DFT results

[EAM (force field)] Al2Ta3Ti3 [R32, No. 155]: mean atomic volume = 18.4 Å^3/atom
[DFT-PBEsol] Cu3OI [Pm-3m, No. 221]: ΔHf = -0.06 eV per atom